Calculated properties

Task: estimate the DFT (PBE) result for LaTc<sub>3</sub>B<sub>2</sub> (#191).
Answer: density ρ 8.80 g/cm3, formation energy with respect to competing phases 152 meV/atom, E<sub>coh</sub> per atom 6.41 eV/atom and D(E<sub>F</sub>) 1.14 per eV per atom

Q: What does r2SCAN meta-GGA give for NaTmS<sub>2</sub> (#166)?
A: The density ρ is 4.86 g/cm3 and the formation energy with respect to competing phases is -175 meV/atom.

Q: What does r2SCAN+rVV10 give for CsSiN<sub>2</sub>H (#8)?
A: The density ρ is 3.94 g/cm3, the formation energy with respect to competing phases is 17 meV/atom and the E<sub>coh</sub> per atom is 4.32 eV/atom.

Task: estimate the r2SCAN+D4 result for ThPBr (#166).
Answer: magnetic moment per atom 0.00 μ_B/atom